Computed values

Crystal & Symmetry & System & Theory & Remark & Surface formation energy [J/m²] \\
\hline
(001) tetragonal Sr$_5$Se$_4$Te surface & I4/m & 12.6 Å slab & HSE06 & - & 0.3 \\
(100) orthorhombic K$_2$TlBr$_3$ surface & Immm & 9.3 Å slab & SCAN+rVV10 & doubtful: it includes the strain energy of another functional's geometry & 0.3 \\